First-principles data

Q: What does ωB97M-V//ωB97X-D3(BJ) give for gaseous Fe(acac)3 (name: tris(acetylacetonato)iron) (remark: not checked against measurements)?
A: The EA_vert is 1.51 eV and the vertical detachment energy (VDE) of the anion is 2.48 eV.